Simulation summary

PET-OMat-S (machine-learned potential) run on Tl2AsBi (space group I-42d, no. 122), biaxial ε_∥ = -1.2%, (110) plane finished: E_strained − E_unstrained = 1.917 meV/atom, mean biaxial stress (tension positive) = -0.704 GPa
PBEsol+DMFT run on NbWPt6 (space group P4/mmm) finished: calculated band gap = 0.00 eV
HISS run on C12H14Ru (space group P2_12_12_1, no. 19), P = 1.5 GPa finished: calculated band gap = 4.34 eV
r2SCAN run on tetragonal CsO2 (space group I4/mmm, no. 139), (001) biaxial strain, ε_∥ = +2.4%, ε_⊥ = 0 (remark: doubtful: the average over energy may be far from the value at the Fermi level itself, and can even change the other way) finished: density of states within about 0.2 eV of the Fermi energy = 2.354 states/eV per atom